{"formula": "ordered In₀.₅Al₀.₅Sb", "sg": "P3m1, trigonal", "xc": "PET-OMAD-S (machine-learned potential)", "volume [Å³/atom]": 31.7}
{"formula": "Mo₂CuRh", "sg": "P4/mmm, tetragonal", "xc": "DFT (PBEsol)", "volume [Å³/atom]": 13.8}
{"formula": "InGeS₃", "sg": "P-31m, trigonal", "xc": "PET-MAD-S 1.6+D3(BJ) (machine-learned potential)", "volume [Å³/atom]": 22.8}
{"formula": "Na₂MgSnSe₄", "sg": "I-4, tetragonal", "xc": "AM05", "volume [Å³/atom]": 30.0}
{"formula": "InB₃P₂Sb₂", "sg": "C2, monoclinic", "xc": "DFT (PBEsol)", "volume [Å³/atom]": 17.4}
{"formula": "MgS₂", "sg": "R-3m, rhombohedral", "xc": "DFT-LDA", "volume [Å³/atom]": 19.6}
{"formula": "ordered In₀.₇₅Ga₀.₂₅As₀.₇₅Sb₀.₂₅", "sg": "R3m, rhombohedral", "xc": "DFT (PBEsol)", "volume [Å³/atom]": 28.3}
{"formula": "B₂AsSb", "sg": "P-4m2, tetragonal", "xc": "MS2", "volume [Å³/atom]": 15.7}
{"formula": "Li2SiSe3", "sg": "Cc", "xc": "DFT (r2SCAN)", "volume [Å³/atom]": 22.9}
{"formula": "Au2Ag5", "sg": "C2/m", "xc": "DFT (PBEsol)", "volume [Å³/atom]": 16.7}
{"formula": "ordered Mg₀.₂₅Hg₀.₂₅Zn₀.₅Te", "sg": "P-4m2, tetragonal", "xc": "DFT (PBEsol)", "volume [Å³/atom]": 30.8}
{"formula": "CdTl₄P₄S", "sg": "R3m, rhombohedral", "case": "at p = 1.5 GPa", "xc": "DFT (PBEsol)", "volume [Å³/atom]": 26.1}
{"formula": "In2AlP2As", "sg": "I-4m2", "xc": "PET-OMAD-S (machine-learned potential)", "volume [Å³/atom]": 24.5}
{"formula": "Sn3Si5", "sg": "R3m", "case": "at 2 GPa", "xc": "hybrid DFT (HSE06)", "volume [Å³/atom]": 24.6}
{"formula": "ordered Cd₀.₈Hg₀.₂S₀.₆Se₀.₄", "sg": "Imm2, orthorhombic", "xc": "DFT (r2SCAN)", "volume [Å³/atom]": 26.8}
{"formula": "BeZn₂PbTe₄", "sg": "P-42m, tetragonal", "xc": "r2SCAN+SOC", "volume [Å³/atom]": 31.2}
{"formula": "TiNbSe₄", "sg": "P2/m, monoclinic", "case": "(001)-plane biaxial strain: +2%", "xc": "optB88-vdW", "volume [Å³/atom]": 23.2}
{"formula": "Hf₂W₂N₃", "sg": "Imm2, orthorhombic", "xc": "AM05", "volume [Å³/atom]": 11.6}
{"formula": "BeZn₄S₃Te₂", "sg": "R3m, rhombohedral", "case": "(10-10)-plane biaxial strain: -2%", "xc": "r2SCAN+D3(BJ)-ATM", "volume [Å³/atom]": 21.3}
{"formula": "Cu₂ZrAs₂", "sg": "P-3m1, trigonal", "xc": "SG4", "volume [Å³/atom]": 16.7}
{"formula": "LiY₂C₃O₉F", "sg": "P-6m2, hexagonal", "xc": "DFT (r2SCAN)", "volume [Å³/atom]": 10.4}
{"formula": "ordered Ba₀.₅Sr₀.₅Al₂S₂Se₂", "sg": "C222, orthorhombic", "xc": "PET-OMat-S (machine-learned potential)", "volume [Å³/atom]": 27.2}
{"formula": "InGaAlSbP₄", "sg": "Pm, monoclinic", "xc": "DFT (PBEsol)", "volume [Å³/atom]": 22.8}
{"formula": "NaLuO₂", "sg": "P6₃/mmc, hexagonal", "case": "at p = 6 GPa", "xc": "SCAN", "volume [Å³/atom]": 12.4}